cubic F₆NaRb₂Ru(110) (space group Fm3̄m, cubic), 6.0 Å thick layer; r²SCAN+D3(BJ); net spin moment: 0.10 μ_B/atom
Hf2N (space group Pnnm); HSE06; density of states N(E) averaged over approximately EF ± 0.2 eV: 0.316 states/eV per atom
tetragonal CrN₂Nb₂Ru(110) (space group P4mm, tetragonal), 8.5 Å thick layer; BEEF-vdW; density of states N(E) averaged over approximately EF ± 0.2 eV: 0.783 states/eV per atom
tetragonal Cl₄Cs₂Mg(100) (space group I4/mmm, tetragonal), 10.1 Å thick layer; N12-SX; calculated bandgap energy: 5.27 eV